{"formula": "Cs₂Sn₂O₃ (cesium tin oxide)", "sg": "R3̄m", "case": "start: HSE06", "xc": "G₀W₀@HSE06", "min. E_g^dir (G0W0, HSE06 start) [eV]": 2.54, "minimum direct gap minus fundamental gap (G0W0 on HSE06) [eV]": 0.00}
{"formula": "Ca3AsCl3", "sg": "Pm-3m", "xc": "G₀W₀@HSE06", "min. E_g^dir (G0W0, HSE06 start) [eV]": 4.10, "minimum direct gap minus fundamental gap (G0W0 on HSE06) [eV]": 0.00}
{"formula": "BiCdS₂Cl", "sg": "Pnma", "xc": "G₀W₀@HSE06", "min. E_g^dir (G0W0, HSE06 start) [eV]": 3.16, "minimum direct gap minus fundamental gap (G0W0 on HSE06) [eV]": 0.00}
{"formula": "rock salt BaTe", "case": "start: HSE06", "xc": "G₀W₀@HSE06", "min. E_g^dir (G0W0, HSE06 start) [eV]": 3.59, "minimum direct gap minus fundamental gap (G0W0 on HSE06) [eV]": 0.43}